Simulation summary

| compound | system | method | remark | result |
|---|---|---|---|---|
| gaseous Ge(allyl)Me3 | name: (allyl)trimethylgermane | binary-encounter-Bethe (BEB) theory on G0W0 levels//ωB97X-D3(BJ) | this method missed its lab check | maximum of the total ionization cross section σ_ion(E) for electron collisions 21.8 Å² |
| gaseous GeMeF2 | name: difluoro(methyl)germanium | binary-encounter-Bethe (BEB) theory on Hartree-Fock orbitals with an ωB97M-V threshold | this method missed its lab check | maximum of the total ionization cross section σ_ion(E) for electron collisions 7.25 Å² |
| gaseous Mo(tBu)F5 | name: (tert-butyl)pentafluoromolybdenum | binary-encounter-Bethe (BEB) theory on G0W0 levels//ωB97X-D3(BJ) | not checked against measurements | maximum of the total ionization cross section σ_ion(E) for electron collisions 20.9 Å²; position of the maximum in the electron ionisation cross-section 95 eV |
| gaseous SnMe3(NHtBu) | name: (tert-butylamido)trimethyltin | binary-encounter-Bethe (BEB) theory on G0W0 levels//ωB97X-D3(BJ) | this method missed its lab check | maximum of the total ionization cross section σ_ion(E) for electron collisions 28.7 Å² |